Calculated properties

crystal; symmetry; functional; remark; ω_max(Γ) [1/cm]
Cu5In; C2/m, no. 12; PET-MAD-S 1.6 (machine-learned potential); without LO-TO splitting; 233